Computed values

When H2O adsorbed on Ir(111) precovered with 1.9 hfac per nm² (1.61 nm² cell, hfac: hexafluoroacetylacetonate) is calculated with rev-vdW-DF2 (remark: the layer rearranges into a higher form than its reference, and a lower one may exist), the shortest bond from adsorbate O to surface Ir is 2.19 Å and the longest O-H bond length within the adsorbate is 1.00 Å.